First-principles data

Within r²SCAN+rVV10 shifted to the HSE06 gap, HI2Pu in R3m, rhombohedral is found to have an optical absorption edge at 1 μm⁻¹ (direct transitions only) of 2.97 eV, a calculated onset energy in excess of the band gap Eg of 0.15 eV, an optical absorption edge at 10 μm⁻¹ (direct transitions only) of 3.01 eV, an α_direct at λ = 589 nm of 0.00 per μm and an ideal solar cell efficiency for a 0.5 μm thick absorber with direct absorption only of 4.1 %.
Within r²SCAN+rVV10 shifted to the HSE06 gap, C2H6N8O3Pb in P2_1/c, monoclinic is found to have an optical absorption edge at 1 μm⁻¹ (direct transitions only) of 5.36 eV, a calculated onset energy in excess of the band gap Eg of 0.10 eV, an optical absorption edge at 10 μm⁻¹ (direct transitions only) of 5.57 eV, an α_direct at λ = 589 nm of 0.00 per μm and an ideal solar cell efficiency for a 0.5 μm thick absorber with direct absorption only of 0.0 %.
BaV2O6 in P21/c was studied in r²SCAN shifted to the HSE06 gap, where its optical absorption edge at 1 μm⁻¹ (direct transitions only) equals 3.63 eV, its calculated onset energy in excess of the band gap Eg equals 0.01 eV, its optical absorption edge at 10 μm⁻¹ (direct transitions only) equals 3.86 eV, its α_direct at λ = 589 nm equals 0.00 per μm and its ideal solar cell efficiency for a 0.5 μm thick absorber with direct absorption only equals 0.8 %.
Within r²SCAN shifted to the HSE06 gap, CaCdCl2O2Pb in Cm, monoclinic is found to have an optical absorption edge at 1 μm⁻¹ (direct transitions only) of 4.14 eV, a calculated onset energy in excess of the band gap Eg of 0.09 eV, an optical absorption edge at 10 μm⁻¹ (direct transitions only) of 4.76 eV, an α_direct at λ = 589 nm of 0.00 per μm and an ideal solar cell efficiency for a 0.5 μm thick absorber with direct absorption only of 0.0 %.
Within r²SCAN shifted to the HSE06 gap, MnSiN2 in Pna21 is found to have an optical absorption edge at 1 μm⁻¹ (direct transitions only) of 4.37 eV, a calculated onset energy in excess of the band gap Eg of 0.49 eV, an optical absorption edge at 10 μm⁻¹ (direct transitions only) of 4.61 eV, an α_direct at λ = 589 nm of 0.00 per μm and an ideal solar cell efficiency for a 0.5 μm thick absorber with direct absorption only of 0.0 %.
Within r²SCAN+rVV10 shifted to the HSE06 gap, C28H26N4NiS4 in P-1, triclinic is found to have an optical absorption edge at 1 μm⁻¹ (direct transitions only) of 3.66 eV, a calculated onset energy in excess of the band gap Eg of 0.18 eV, an optical absorption edge at 10 μm⁻¹ (direct transitions only) of 4.05 eV, an α_direct at λ = 589 nm of 0.00 per μm and an ideal solar cell efficiency for a 0.5 μm thick absorber with direct absorption only of 0.9 %.
Br8Sr3Tl2 in C2/m, monoclinic was studied in r²SCAN+rVV10 shifted to the HSE06 gap, where its optical absorption edge at 1 μm⁻¹ (direct transitions only) equals 5.08 eV, its calculated onset energy in excess of the band gap Eg equals 0.22 eV, its optical absorption edge at 10 μm⁻¹ (direct transitions only) equals 5.39 eV, its α_direct at λ = 589 nm equals 0.00 per μm and its ideal solar cell efficiency for a 0.5 μm thick absorber with direct absorption only equals 0.0 %.
Within r²SCAN shifted to the HSE06 gap, As2Cd2CuO8 in P-1, triclinic is found to have an optical absorption edge at 1 μm⁻¹ (direct transitions only) of 3.81 eV, a calculated onset energy in excess of the band gap Eg of 0.18 eV, an optical absorption edge at 10 μm⁻¹ (direct transitions only) of 4.88 eV, an α_direct at λ = 589 nm of 0.00 per μm and an ideal solar cell efficiency for a 0.5 μm thick absorber with direct absorption only of 0.2 %.
Within r²SCAN+U shifted to the HSE06 gap, CaF5Mo in P2_1/c, monoclinic is found to have an optical absorption edge at 1 μm⁻¹ (direct transitions only) of 4.56 eV, a calculated onset energy in excess of the band gap Eg of 0.51 eV, an optical absorption edge at 10 μm⁻¹ (direct transitions only) of 7.97 eV, an α_direct at λ = 589 nm of 0.00 per μm and an ideal solar cell efficiency for a 0.5 μm thick absorber with direct absorption only of 0.0 %.
C15H14O5 in P21 was studied in r²SCAN+rVV10 shifted to the HSE06 gap, where its optical absorption edge at 1 μm⁻¹ (direct transitions only) equals 4.19 eV, its calculated onset energy in excess of the band gap Eg equals 0.01 eV, its optical absorption edge at 10 μm⁻¹ (direct transitions only) equals 4.21 eV, its α_direct at λ = 589 nm equals 0.00 per μm and its ideal solar cell efficiency for a 0.5 μm thick absorber with direct absorption only equals 0.0 %.
Within r²SCAN shifted to the HSE06 gap, tripotassium hydrogen diselenate in C2/c, monoclinic is found to have an optical absorption edge at 1 μm⁻¹ (direct transitions only) of 6.54 eV, a calculated onset energy in excess of the band gap Eg of 0.62 eV, an optical absorption edge at 10 μm⁻¹ (direct transitions only) of 7.12 eV, an α_direct at λ = 589 nm of 0.00 per μm and an ideal solar cell efficiency for a 0.5 μm thick absorber with direct absorption only of 0.0 %.
Within r²SCAN+rVV10 shifted to the HSE06 gap, orthorhombic sulfur is found to have an optical absorption edge at 1 μm⁻¹ (direct transitions only) of 3.39 eV, a calculated onset energy in excess of the band gap Eg of 0.39 eV, an optical absorption edge at 10 μm⁻¹ (direct transitions only) of 3.86 eV, an α_direct at λ = 589 nm of 0.00 per μm and an ideal solar cell efficiency for a 0.5 μm thick absorber with direct absorption only of 1.7 %.